DFT results

Within DFT (PBEsol), FeF$_{2}$ in #136 (+2% uniaxial strain along [110]) (remark: not the ground state; doubtful) is found to have a unit cell dimension a of 5.052 Å. As measured, unstrained FeF2 (rutile type, P42/mnm) has a = 4.67, c = 3.3 Å.